First-principles data

Zn11Ni8CaGe4 in Imm2 by r2SCAN+rVV10 → rigidity modulus 47 GPa, E-modulus 127 GPa